Q: What does DFT-PBEsol give for ordered Cd0.5Zn0.5Te (P-4m2, no. 115) (-1.2% isotropic strain within the (110) plane)?
A: The relative change in the (110) interplanar spacing is 1.485 %.